Simulation summary

| Compound | Space group | Case | Method | Remark | Result |
|---|---|---|---|---|---|
| the reaction CHNH* → HCN* + H* on Al-terminated γ-TiAl(110) | - | - | r²SCAN+rVV10//rev-vdW-DF2 | the same calculation in rev-vdW-DF2 missed its lab check; the slab's lower magnetic state isn't used | barrier height from the adsorbed reactant to the transition state 0.53 eV |
| the reaction 2 Ni(iPr-dad)2(g) + SiCl4(g) + 2 H2(g) → Ni2Si(s) + 4 iPr-dad(g) + 4 HCl(g) | - | iPr-dad: 1,4-diisopropyl-1,4-diazabutadiene | ωB97M(2) with measured sublimation enthalpies and rev-vdW-DF2's formation energy of the solid | the same calculation in ωB97M-V missed its lab check | ΔH_298K for the reaction 2.41 eV |
| gas-phase reaction Fe(C6H6)(chd) → Fe(C6H6) + chd | - | chd: 1,3-cyclohexadiene | ωB97M(2)//PBE0-D3(BJ) | not checked against measurements; the functionals disagree widely; far from the other functionals | bond dissociation enthalpy at 298 K 419.3 kJ mol⁻¹ |
| Pca2_1 Hf0.5Zr0.5O2 (001) slab in vacuum (6 cation layers) | - | polar axis c, Hf and Zr in alternate planes, with 2 × (OH⁻ added on the positive face and H⁺ added on the negative face) per 26 Å² cell, faces named by its polarization as cut | r²SCAN on r²SCAN+rVV10 geometries | not checked against measurements; the film left that phase as it relaxed, and what it became depends on the search; sensitive to the arrangement of H | vacuum level (VL) offset of the +P face with respect to the −P face 0.00 eV |
| tetragonal PbZr0.5Ti0.5O3(001) film (space group P4mm) between two short-circuited SrO-terminated SrNbO3(001) electrodes | - | 17 cation planes thick, ending in (Zr,Ti)O2, ordered alloy, cubic perovskite SrNbO3 strained to fit the film, abrupt single-domain model, planes counted from the interface that the polarization points away from | r²SCAN+rVV10 | not checked against measurements | cation–anion polar displacement along the film normal in cation plane 1 0.37 angstrom; cation–anion polar displacement along the film normal in cation plane 2 0.43 angstrom; cation–anion polar displacement along the film normal in cation plane 3 0.33 angstrom; cation–anion polar displacement along the film normal in cation plane 4 0.44 angstrom; cation–anion polar displacement along the film normal in cation plane 5 0.33 angstrom; cation–anion polar displacement along the film normal in cation plane 6 0.44 angstrom |
| reaction IrCp(CO)* → Ir(Cp)* + CO* on Ir(211) | - | - | harmonic transition-state theory on rev-vdW-DF2 | this method missed its lab check on barriers | decadic logarithm of the forward rate coefficient in s⁻¹ at 200 °C 7.0; decadic logarithm of the forward rate coefficient in s⁻¹ at 300 °C 8.1; decadic logarithm of the forward rate coefficient in s⁻¹ at 400 °C 8.8; log10 of the backward rate constant in site⁻¹ s⁻¹ at 300 °C and unit coverages 3.5 |
| pyridine adsorbed on bare RuAl(110) | - | not dissociated, surface concentration 1.00E14 cm-2 | r²SCAN+rVV10 | - | sum of the net atomic Bader charges over the adsorbate -1.15 e; adsorbate-induced work-function shift, Δφ -0.72 eV |
| H_i near the SiO2/Si0.5Ge0.5(001) interface, Si0.5Ge0.5 coherently strained to Si | - | within amorphous SiO2, 0.4 Å off interface 1, attached to 1 Si in charge state q = +1, to 1 Si in charge state q = -1 | HISS | one site in one model; shallow levels aren't counted; includes a wider rearrangement of the stack | thermodynamically stable charge state for EF at the Si0.5Ge0.5 valence band maximum 1 e; q (EF at Si0.5Ge0.5 CBM) -1 e |
| H2O + Si(OH)(NHSiH3)3 → SiH3(NH2) + Si(OH)2(NHSiH3)2 (in water) | - | 1 mol dm⁻³ in pure water, undissociated forms, no explicit solvent | r²SCAN-D4/SMD//B3LYP-D4 | checked against only a few measurements | reaction free energy at 25 °C -39.7 kJ mol⁻¹ |
| Ga2O3 (amorphous) | - | Ga atom (bonded to 5 O; 3.06 Å from the defect) at interstitial H (charge +1; as a hydroxyl; nearest metals Ga at 2.5 Å, Ga at 2.7 Å, Ga at 2.8 Å, Ga at 2.8 Å and Ga at 2.8 Å) | LAK on r²SCAN geometries | such values missed their lab check; a learned potential made the glass; the sign means little, as η is near 1 | ⁷¹Ga quadrupolar coupling constant C_Q 10.9 MHz |
| Si0.5Ge0.5(100)-(2×1):Cl (one Cl per dimer atom) | - | etch step (*Ge)(*Si)GeCl2 + HCl(g) → (*Si)GeCl3 + *GeH (HCl breaking the Ge-Ge back bond; once the site has reacted with 1 HCl), at the Ge that starts bonded to Cl at 2.17, Cl at 2.18, Si at 2.41 and Ge at 2.45 Å, whose 2.45 Å bond breaks, 1.22 nm² cell | HSE06-D3(BJ)//r²SCAN+rVV10 | r2SCAN+rVV10 missed its lab check on barriers; includes the strain of a crowded layer; one random arrangement of the alloy | activation barrier relative to the adsorbed reactants 1.96 eV; barrier height relative to the separated reactants 1.76 eV; activation energy of the reverse reaction 1.65 eV; overall Ea (max. rise from any state to a later state) 1.96 eV |
| isolated neutral F–W atom pair | - | lowest-energy state found, with respect to the isolated atoms | scalar-relativistic MP2 | not checked against measurements; lacks spin-orbit coupling, which matters here | potential energy of interaction with the atoms 0.8 Å apart 161.7 eV; potential energy of interaction with the atoms 0.9 Å apart 93.79 eV; potential energy of interaction with the atoms 1 Å apart 54.16 eV; potential energy of interaction with the atoms 1.1 Å apart 30.26 eV; potential energy of interaction with the atoms 1.2 Å apart 15.55 eV; potential energy of interaction with the atoms 1.3 Å apart 6.590 eV |
| isolated neutral N–Re atom pair | - | different orbitals for different spins, lowest state found | scalar-relativistic Hartree-Fock | unlike r2SCAN's | twice the total spin projection (2S_z) at 0.7 Å 2; twice the total spin projection (2S_z) at 0.8 Å 2; twice the total spin projection (2S_z) at 1.3 Å 2; twice the total spin projection (2S_z) at 1.4 Å 2; twice the total spin projection (2S_z) at 1.5 Å 2 |
| non-crystalline In–Ga–Zn oxide with [In]:[Ga]:[Zn] = 2:1:1 | - | O atom (neighbours Ga at 1.87 Å (which has 5 O), In at 2.21 Å (6 O), In at 2.24 Å (6 O), Zn at 2.26 Å (4 O)), defect-free, melt-quenched sample 3, broadened by 1 eV, energy scale aligned to the experimental peak of ZnO | r²SCAN with half a core hole | not checked against measurements; a learned potential made the glass | absolute height of the 1st of 3 peaks in the oxygen K-edge absorption spectrum 1.41 Mb; absolute height of the 2nd of 3 peaks in the oxygen K-edge absorption spectrum 0.76 Mb; photoabsorption cross-section σ at the 3rd of 3 O K-edge peaks 0.49 Mb |
| Nb | Im-3m | Cr on Nb's site | RPBE + defect scattering theory | it's magnetic in only some functionals | Δρ0/c in the dilute limit 1.27 μΩ cm per at.% |
| the gas-phase reaction Sc(Me-amd)Cp2 → Sc(CH3NC(CH2)NCH3)Cp + CpH | - | Me-amd: N,N'-dimethylacetamidinate | PBE0-D3(BJ) | not checked against measurements | ΔHr(T = 298 K) 298.6 kJ mol⁻¹; reaction entropy at 298 K and 1 bar 166 J/(mol K) |
| bare TiN(100) slab | - | reaction [C2H3O2]* + Mo(C6H6)2 → [C2H3O2]Mo(C6H6)* + C6H6 at a full inhibitor layer of acetic acid (bound by AcOH → C2H3O2* + ½ H2; 5.6 per nm²), less one molecule per cell,, at a gas pressure of 10 Pa, in a 1.78 nm² simulation cell | transition-state theory on r²SCAN+rVV10 | not checked against measurements; a structure isn't fully relaxed; from a constrained structure, not a true saddle; its electronic state is in doubt; with estimated vibrations | log10 of the net rate per site in s⁻¹ at 150 °C, for this reaction in the absence of competing ones -30.8; log10 of the net rate per site in s⁻¹ at 250 °C, for this reaction in the absence of competing ones -24.8; log10 of the net rate per site in s⁻¹ at 350 °C, for this reaction in the absence of competing ones -20.8 |
| gaseous SiHFBr | - | name: bromofluorosilyl radical | ωB97M-V without VV10//ωB97X-D3(BJ) | - | magnitude of the dipole moment 1.22 D |
| amorphous In-Ga-Zn oxide (In:Ga:Zn = 2:2:1) | - | Ga atom (bonded to 5 O at 1.84 to 2.16 Å), defect-free, quenched sample 7 | r²SCAN | such values missed their lab check; a learned potential made the glass | ⁷¹Ga quadrupolar coupling constant C_Q 13.7 MHz; quadrupole asymmetry parameter η 0.43 |
| gas-phase cleavage of ZrCl3(NH2)⁺ into ZrCl3 and NH2 with charge retention on NH2 | - | - | ωB97M-V//ωB97X-D3(BJ) | not checked against measurements | energy change on dissociation at 0 K 5.57 eV |
| gas-phase reaction MgCp2(SMe2) → MgCp2 + Me2S | - | - | CCSD(T)//PBE0-D3(BJ) | not checked against measurements | bond dissociation enthalpy at 298 K 14.4 kJ mol⁻¹ |
| (101) surface of α-cristobalite SiO2 with 4.9 Q³ silanols/nm² | - | band of the bend of OH bonded to two Hf (mixed with the Hf-O stretch of OH bonded to two Hf; the lower in wavenumber of 2 such; one mode per cell) at the reacting site after the step Hf-O-H* + HfCl4 → Hf-O-HfCl3* + HCl (earlier: HfCl4 binds at O-H and loses Cl as HCl, then H2O replaces the grafted group's Cl with OH, releasing HCl (three times)), cell area 1.6 nm² | r²SCAN+rVV10 | not checked against measurements; the product may have lower forms | out-of-plane IR intensity per cell 85 km/mol |
| (Al2Ga)≡N• dangling bond near the SiO2/polar Al0.25Ga0.75N interfaces | - | interface 2 (SiO2 on N-polar Al0.25Ga0.75N(000-1)), 1.0 Å into the Al0.25Ga0.75N | HISS | one site in one model; shallow levels aren't counted | thermodynamically stable charge state for EF at the Al0.25Ga0.75N valence band maximum 0.00 e; q (EF at Al0.25Ga0.75N CBM) -1 e |
| non-crystalline In–Ga–Zn oxide with [In]:[Ga]:[Zn] = 4:2:3 | - | Zn atom (neighbours O at 1.94, 1.97 and 1.99 Å; H at 1.70 Å; nearest metal In at 2.97 Å; 1.7 Å from the defect) at an O vacancy holding one H (charge +1; as H on metal; the missing O was bonded to 1 In, 1 Ga and 2 Zn; nearest metals Zn at 1.8 Å, Zn at 2.1 Å, In at 2.5 Å, Ga at 2.9 Å and Zn at 3.4 Å) | r²SCAN ΔSCF | not checked against measurements; a learned potential made the glass; without the cell's charged background, about 0.2 eV higher per unit of positive charge | ΔEB(Zn 2p) with respect to the pristine-film Zn average 0.29 eV |